Simulation summary

Crystal & Symmetry & Case & measured & Method & Remark & Electron effective mass m* [mₑ] \\
\hline
CaCdAsBr & Pmm2, orthorhombic & under 1 GPa & - & PBE & - & 0.25 \\
Pb2ZrTiO6 & P4mm, tetragonal & biaxially strained by +2.4% in the (001) plane & - & PBEsol & doubtful & 0.86 \\
KHV2O6 & R3, rhombohedral & - & - & PW91 & doubtful & 3.10 \\
Pb2TiHfO6 & Amm2, orthorhombic & under 1.5 GPa & - & PBE & doubtful & 1.03 \\
hexagonal Li3Sb & P63/mmc & - & - & r2SCAN & - & 0.29 \\
19H-SiC & - & biaxially strained by +0.5% in the (10-10) plane & unstrained SiC (6H, P63mc): electron mass = 0.69 m_e & GFN1-xTB (tight binding) & doubtful & 0.61 \\
Pb2SnTiO6 & Amm2, orthorhombic & - & - & PBE & - & 0.48 \\
LaBiAl2O6 & I-42m, tetragonal & uniaxially strained by -1.5% along [001] & - & PBEsol & - & 0.29 \\
Nb3N5 & Cmcm & +2.4% uniaxial strain along [100] & - & PBE & - & 0.39 \\
NaCrTeS4 & P2/m, monoclinic & - & - & r2SCAN & - & 0.39 \\
ZrPtS4 & P2/m & -3% biaxial strain in the (100) plane & - & rev-vdW-DF2 & doubtful & 0.65 \\
HfSnSi2O8 & Immm, orthorhombic & - & - & PBEsol+U & - & 0.34 \\
CsMgF3 & Pm-3m & +1.5% uniaxial strain along [111] & - & r2SCAN & - & 0.44 \\
Sr2HfZrO6 & P4/mcc, tetragonal & - & - & PBE & - & 0.67 \\
KBe2BO3H2 & R32, rhombohedral & - & - & PBE & - & 0.75 \\
SnGeSi2O8 & Pmmm & +2.25% shear strain between [100] and [001] & - & PBE & - & 0.28 \\
GaAlSeO6 & P-421m, tetragonal & - & - & LDA & - & 0.26 \\
cubic Na3Bi & - & under 2 GPa & - & r2SCAN & - & 0.05 \\
InGa3Al2N6 & P3m1, trigonal & biaxially strained by +2.25% in the (0001) plane & - & PBE+D4 & - & 0.17 \\
ScCu3In2O6 & C2/m & +0.8% biaxial strain in the (001) plane & - & WC & - & 0.59 \\
cubic perovskite PbSnO3 & - & uniaxially strained by +2% along [001] & - & LDA (VWN) & - & 0.23 \\
ilmenite MgSnO3 & - & - & - & PBE & - & 0.28 \\
Sr2HfTiO6 & P4/mmm & +1.5% uniaxial strain along [100] & - & PBEsol & - & 0.61 \\
Rb4ZrSe4 & P-43m, cubic & - & - & optB88-vdW & - & 0.44 \\
thortveitite-type Mg2As2O7 & C2/m, monoclinic & - & - & r2SCAN & - & 0.42 \\
Hf3ZrS5Se3 & Cm & -0.5% biaxial strain in the (100) plane & - & r2SCAN+D3(BJ) & - & 0.56 \\
Cu4In3GaO8 & P2/m, monoclinic & uniaxially strained by +3% along [100] & - & r2SCAN & - & 0.49 \\
Hf2Zr3O10 & I4/mmm, tetragonal & - & - & mBJ & - & 1.15 \\
Pb2HfZrO6 & P4/mmm, tetragonal & - & - & PBEsol & doubtful & 0.26 \\
TiSn2HfO8 & P-1, triclinic & - & - & PW91 & - & 1.03 \\
BaSrTi2O6 & P4/mmm, tetragonal & uniaxially strained by -1% along [001] & - & r2SCAN+D3(BJ) & - & 0.61 \\
Ca2BiTaO6 & I4/m & - & - & LDA & - & 0.68 \\